Computed values

Si3Ge (P-4m2) with Al on 12.5% of the Ge sites (1.5×10²¹ cm⁻³), ordered alloy, periodic array of neutral dopants, at the undoped r2SCAN lattice, no spin-orbit coupling by LAK on r2SCAN geometries (remark: not checked against measurements) → computed forbidden energy gap of the dopant-free host 0.929 eV
gas-phase dissociative ionization e⁻ + RhCp(CO) → Rh(CO) + Cp⁺ + 2 e⁻ by B2GP-PLYP-D3(BJ)//ωB97X-D3(BJ) (remark: not checked against measurements; a ground state's spin is unsure) → thermochemical reaction threshold ΔE(0 K) 11.36 eV
substitutional S impurity at a lattice site 2.1 Å beneath the (111) surface of Cu by rev-vdW-DF2 (remark: this method missed its lab check on pure metals) → reaction energy for substituting S for Cu, consuming H2S(g) and releasing H2(g) and Cu(s) 0.47 eV, energy change on moving the impurity to this site from an equivalent site 4.1 Å below the surface -0.06 eV
process H2O + GeH(GeH3)2(SiH3) → GeH4 + GeH(OH)(GeH3)(SiH3) in the aqueous phase, 1 M in pure H2O, no dissociation, no explicit solvent waters by LC-ωPBE-D3(BJ)/SMD//B3LYP-D4 (remark: checked against only a few measurements) → ΔG at 25 °C 23.6 kJ mol⁻¹
an isolated pair of neutral C and Pd atoms, lowest electronic state found, spin-unrestricted by scalar-relativistic r2SCAN → expectation value of the S² operator with the atoms 0.45 Å apart 2.05, expectation value of the S² operator with the atoms 0.5 Å apart 2.05, expectation value of the S² operator with the atoms 0.6 Å apart 2.00, expectation value of the S² operator with the atoms 0.7 Å apart 0.00, expectation value of the S² operator with the atoms 0.8 Å apart 0.00, expectation value of the S² operator with the atoms 0.9 Å apart 0.00
reaction ReO(NH2)(g) + e⁻ → ReO⁺(g) + NH2(g) + 2e⁻ by PBE0-D3(BJ)//ωB97X-D3(BJ) (remark: not checked against measurements; a ground state's spin is unsure) → thermochemical reaction threshold ΔE(0 K) 12.57 eV
intermediate in the aqueous cleavage of the Si-C bond of Si(CH3)2(OH)-CH3 (a cluster model of a low-k organosilicate) by water, 3 further explicit waters, in pure water, dissociative path; at this point: with the bond broken and nothing in its place by B3LYP-D4/C-PCM → d(Si–C) for the bond to the leaving group 3.173 Å
Te on S's site in free-standing monolayer 1T-ZrS2 by HSE (remark: such sites, shapes and spins missed their lab check) → net magnetic moment from spin at q = +2 0.0 Bohr magnetons, nearest-neighbour Te–S distance in charge state +2 2.44 Å, Bader net charge on tellurium in charge state +2 -0.10 e, net magnetic moment from spin at q = +1 1 Bohr magnetons, nearest-neighbour Te–Zr distance in charge state +1 2.99 Å, Bader net charge on tellurium in charge state +1 -0.50 e
MoCl5 adsorbed on Si-terminated t-MoSi2(112) by rev-vdW-DF2 (remark: this method missed its lab check; some starts fell apart, so it may be short-lived) → adsorption energy, with more negative values meaning stronger binding -3.49 eV, formation energy with Mo(s), HCl(g) and H2(g) as reference states -4.16 eV
clean amorphous InGaZnO4 surface, C atom (in C5H5; bonded to H and 2 C, and to In of the surface) of reacted MgCp2 (split into C5H5Mg (on O and Zn) and C5H5 (on In)), surface coverage 0.86 nm⁻² by r2SCAN+rVV10 (remark: one small patch, and a learned potential made the glass; other products may be lower) → interatomic distance between bonded C and H atoms 1.08 Å, lower end of the C–C bond-length range 1.46 Å, longest C–C bond length 1.47 Å, bond length between adsorbate C and surface In 2.21 Å, vertical position with respect to the top non-H surface atom prior to adsorption 1.1 Å
HfN (space group No. 225), titanium-for-hafnium substitution (Ti_Hf), Δμ_i ≤ 0 and vacancy E_f ≥ 0 as the only bounds on the rich limits, no limits from other compounds by RPBE on r2SCAN geometries (remark: not checked against measurements) → dissolution energy of Ti from bulk Ti (Hf-rich) -0.40 eV, dissolution energy of Ti from bulk Ti (N-rich) -1.17 eV
bond scission of adsorbed CH3CNC that gives CH2CNC* and H* on ruthenium (10-15) by harmonic transition-state theory on optB88-vdW//rev-vdW-DF2 (remark: the same calculation in rev-vdW-DF2 missed its lab check on barriers) → log₁₀ of the forward rate constant k_f (s⁻¹) at 200 °C 7.2, log₁₀ of the forward rate constant k_f (s⁻¹) at 300 °C 8.1, log₁₀ of the forward rate constant k_f (s⁻¹) at 400 °C 8.8, log10 of the reverse rate constant in s⁻¹ at 300 °C, per site at unit coverages 7.5
surface-hydroxylated m-HfO2(-111) (2.3 OH_t and 2.3 OH_br per nm²), C atom (in C4H10O3P; bonded to 2 H, C and P) of reacted BuPO3H2 (split into C4H10O3P (on Hf) and H (on O)), surface coverage 0.76 nm⁻² by PBEsol ΔSCF on r2SCAN+rVV10 geometries (remark: not checked against measurements; other products may be lower) → core-level C 1s binding-energy shift (relative to C bonded to 2 H, C and P in gaseous BuPO3H2) -0.63 eV
4H-SiC (space group No. 186), boron-vacancy pair (B_C–Vac_Si), 4H host, complex of charge -3 spanning the Si site (4 C atoms 1.88–1.89 Å away) and the C site (4 Si atoms 1.88–1.90 Å away) by r²SCAN (remark: such values missed their lab check) → average initial-state C 1s core-level shift (CLS, binding-energy scale) from pristine bulk for 2 atoms in the shell 2.5 Å from the defect center, lower in value of the shell's 2 environments -2.52 eV, initial-state ΔE_B(C 1s) w.r.t. perfect crystal (one atom at r = 2.5 Å from defect center, higher-valued of 2 site types at this r) -2.42 eV
amorphous indium gallium zinc oxide with an atomic ratio of In:Ga:Zn = 3:2:1, O atom (bonded to 2 In, 1 Ga and 1 Zn; 3.28 Å from the defect) at an O vacancy (charge +2; the missing O was bonded to 2 In and 2 Ga; nearest metals In at 2.2 Å, Ga at 2.2 Å, Ga at 2.3 Å, In at 2.4 Å and In at 3.0 Å) by r²SCAN (remark: such values missed their lab check; a learned potential made the glass; includes a lasting rearrangement of the glass; the sign means little, as η is near 1) → NQCC C_Q for ¹⁷O 2.29 MHz, electric field gradient asymmetry parameter 0.99
first transition state in the aqueous cleavage of the Si-O bond of SiH3-OSiH3 (a cluster model of hydrogen silsesquioxane) by OH⁻, 3 further explicit waters, etchant at 1 mol/L, associative path; at this point: Si-O forms and H transfer by ωB97M-V/SMD//B3LYP-D4 → Si-O WBO (bond to leaving group) 0.57, IAO atomic charge at the Si centre 1.00 e, IAO atomic charge on the departing O atom -1.05 e, Si-O WBO (bond being formed) 0.30
gas-phase dissociative electron attachment e⁻ + Mg(NEtMe)(OH) → Mg(NEtMe) + OH⁻ by B2GP-PLYP-D3(BJ)//ωB97X-D3(BJ) (remark: not checked against measurements) → thermochemical reaction threshold ΔE(0 K) 2.93 eV
CH2F2 on an a-Al2O3 surface with an OH density of 7.2 nm⁻², molecular adsorption, coverage 0.90 nm⁻² by rev-vdW-DF2//r2SCAN+rVV10 (remark: not checked against measurements; one small patch, and a learned potential made the glass; the surface is metastable, as it has a lower form) → E_ad (negative values indicate attraction to the surface) -0.47 eV
electron-impact ion-pair formation from gas-phase IrCl3 giving IrCl2⁺ and Cl⁻ by CCSD(T)//ωB97X-D3(BJ) (remark: not checked against measurements) → thermochemical reaction threshold ΔE(0 K) 8.85 eV
yttrium-doped Hf0.25Zr0.75O2 in the polar Pca2_1 phase, Y on 12.5% of cation sites with compensating V_O on 3.12% of O sites, stress-free, one Zr21Hf7Y4O62 SQS, monodomain, 1 = long axis, 3 = polarization direction with fluorite as the nonpolar reference by HSE (remark: not checked against measurements; a more distorted form of the stress-free polar phase is lower) → e33 piezoelectric coefficient -0.69 C m⁻², e31 piezoelectric coefficient -0.41 C m⁻², e32 piezoelectric coefficient -0.92 C m⁻², e15 piezoelectric coefficient 0.09 C m⁻², e24 piezoelectric coefficient 0.67 C m⁻²
amorphous In-Ga-Zn oxide (In:Ga:Zn = 1:4:1), Ga atom (bonded to 4 O; 3.59 Å from the defect) at interstitial H (charge -1; as H on metal; nearest metals Ga at 1.6 Å, Zn at 2.5 Å, Ga at 2.7 Å, In at 2.9 Å and In at 3.3 Å) by r²SCAN (remark: such values missed their lab check; a learned potential made the glass; usually not the lowest form at this charge) → ⁷¹Ga quadrupole coupling constant (C_Q) 17.9 MHz, electric field gradient asymmetry parameter 0.39
the gas-phase dissociative electron attachment e⁻ + GaH(OMe) → GaH⁻ + OCH3 by PBE0-D3(BJ)//ωB97X-D3(BJ) (remark: not checked against measurements) → thermochemical reaction threshold ΔE(0 K) 2.05 eV
pristine TiN (100) facet, O atom (in C5H9O2; bonded to C, and to Ti of the surface; one of 2 alike) of reacted tBuCOOH (split into C5H9O2 (on Ti) and H (on Ti)), surface coverage 0.86 nm⁻² by r2SCAN on r2SCAN+rVV10 geometries (remark: other products may be lower) → ground-state q_Bader(O) -1.25 e, QTAIM charge of O in the presence of the core hole, including the hole's charge -0.76 e, Bader electrons gained by the adsorbate upon core-hole creation (overestimates the charge transfer) 0.53
O vacancy with added 2 F near the interface of HfO2/SiO2 on Si0.75Ge0.25(001) strained to Si, at a depth of 0.1 Å in a-SiO2 from interface 1, its boundary with the upper Si0.75Ge0.25(001) surface by HSE (remark: one site in one model) → net spin magnetic moment in charge state +1 1 Bohr magnetons, largest Hirshfeld atomic magnetic moment, on Si, in charge state +1 0.48 Bohr magnetons